RbTh₂As₃O₁₂ [C2/c, no. 15]; PBEsol; shear elastic modulus 40 GPa; Young's modulus 103 GPa
MoV [Pm3̄m, no. 221]; PBEsol; shear elastic modulus 75 GPa; Young's modulus 204 GPa
AuPt₇Cu₆Ca₂O₂₄ [P1̄, no. 2]; r2SCAN+U; shear elastic modulus 80 GPa; Young's modulus 212 GPa
Y8O7(O2)5 [P-1]; r2SCAN+rVV10; shear elastic modulus 62 GPa; Young's modulus 165 GPa
PbHf₁₂Ge₅C₆ [P6̄2m, no. 189]; r2SCAN; shear elastic modulus 99 GPa; Young's modulus 247 GPa
AlCoGeO₅ [P1̄, no. 2]; r2SCAN; shear elastic modulus 110 GPa; Young's modulus 273 GPa
ThSiO₄ [I4₁/amd, no. 141]; r2SCAN; shear elastic modulus 61 GPa; Young's modulus 164 GPa
Sn₅Tl₄S₁₂ [P1̄, no. 2]; r2SCAN+rVV10; shear elastic modulus 15 GPa; Young's modulus 38 GPa